{"compound": "WSeTe on WTeS", "method": "r2SCAN+rVV10", "binding energy [meV/Å²]": 18.21, "spacing [Å]": 3.619, "interface dipole [eV]": -0.148}
{"compound": "AlGaN2 (000-1)/La interface", "method": "DFT-r2SCAN", "interface energy [J/m²]": -0.87}
{"compound": "H-phase Ti2AlN (0001) on top of cubic SrMg (111)", "method": "r2SCAN+rVV10", "work of separation [J/m²]": 2.41, "shortest distance across [Å]": 2.92, "contact potential [eV]": 1.88}
{"compound": "Hf-terminated SrHfO3 (010) with a Pt3Sn (111) overlayer", "method": "r2SCAN+rVV10 with HSE06 band edges", "electron barrier [eV]": 3.32}
{"compound": "P-4m2 HgCdTe2(100) [zincblende (110)] on F-43m CdTe(110), fit 2", "method": "r2SCAN+rVV10", "remark": "not checked against measurements", "valence offset (film less substrate) [eV]": 0.20, "conduction offset (film less substrate) [eV]": -0.67}
{"compound": "HfO2 (011) (Pbca) on top of 3C-Ag (111)", "method": "r2SCAN+rVV10", "remark": "this method missed its lab check", "static permittivity of the film's bulk crystal along the normal": 19.6, "electronic permittivity of the film's bulk crystal along the normal": 4.79}
{"compound": "cubic RuAl (110) on top of trigonal Si3N4 (10-10)", "method": "r2SCAN+rVV10", "remark": "this method failed a lab check: work of separation", "work of separation [J/m²]": 2.53}
{"compound": "GaN (10-10)/TaC interface", "method": "DFT-r2SCAN", "interface energy [J/m²]": 1.63}
{"compound": "cubic CuBr (110) grown on tetragonal InGaP2 (100) [zincblende (110)]", "method": "r2SCAN+rVV10 with dielectric-dependent hybrid r2SCAN band edges", "remark": "not checked against measurements", "valence offset (film less substrate) [eV]": -0.44, "conduction offset (film less substrate) [eV]": 0.33}
{"compound": "amorphous Ga2O3 on Ge", "method": "dielectric-dependent PBE0", "remark": "a learned potential made the glass; this method failed its lab check", "theoretical insulator gap [eV]": 4.686}
{"compound": "cubic FeCo (110) on top of orthorhombic MoO3 (100)", "method": "r2SCAN+rVV10", "remark": "this method failed a lab check: work of separation", "work of separation [J/m²]": 1.75}
{"compound": "Pm-3m ScPd3(100) on Fm-3m CaSe(100)", "method": "r2SCAN+rVV10", "remark": "this method failed a lab check: work of separation", "work of separation [J/m²]": 1.34}
{"compound": "Si0.75Ge0.25/Si(110) heterostructure with an interfacial Ge or Si atom replaced by Be", "system": "1.19×10¹⁴/cm²", "method": "DFT-HSE06", "remark": "the alloy is an ordered stand-in", "energy relative to the main interface site (in place of Si, in the interior of Si) [eV]": 0.31, "energy relative to the main interface site (in place of Ge, in the second atomic layer of Si0.75Ge0.25) [eV]": 0.06, "energy relative to the main interface site (in place of Si, in the second atomic layer of Si0.75Ge0.25) [eV]": 0.00, "energy relative to the main interface site (in place of Si, in the interior of Si0.75Ge0.25) [eV]": -0.04}
{"compound": "BeTe (110)/Cu interface", "method": "r2SCAN with HSE06 band edges", "remark": "this method failed a lab check: a barrier's change between two contacts on one III–V crystal; this method failed a lab check: a barrier's change between two nitrides or other such compounds on Si or Ge", "electron barrier [eV]": 1.77, "hole barrier [eV]": 0.64}
{"compound": "amorphous Zr0.6Ti0.4O2 on 4H-SiC", "method": "dielectric-dependent PBE0", "remark": "a learned potential made the glass", "theoretical insulator gap [eV]": 4.992}
{"compound": "zircon-type HfSiO4 (100) covered by fcc Cu (111)", "method": "r2SCAN+rVV10 with HSE06 band edges", "remark": "this method failed a lab check: a barrier's change between two metals on one substrate", "electron barrier [eV]": 2.69, "hole barrier [eV]": 4.60}